Simulation summary

Task: estimate the DFT-HSE06 result for Ta2Nb3VC3 in P3m1.
Answer: E_f -0.67 eV atom⁻¹